{"compound": "ZrP2O6F2", "space_group": "P-3", "system": "neutral P vacancy (V_P), 33-atom simulation cell", "method": "rev-vdW-DF2", "remark": "doubtful", "net spin moment of the cell [μB]": 5}